tetragonal Li2Mn3S4 [I-42m]
functional: PBE
crystallographic density Dx: 2.89 g/cm^3
cohesive energy of the solid: 3.92 eV atom⁻¹

tetragonal CuGaSnSe4 [I-4]
functional: r2SCAN+rVV10
crystallographic density Dx: 5.49 g/cm^3
energy relative to the most stable decomposition products: 12 meV atom⁻¹
cohesive energy of the solid: 3.56 eV atom⁻¹
expt.: CuGaSnSe4 (tetragonal): density = 5.42 g/cm³ (calculated from X-ray cell)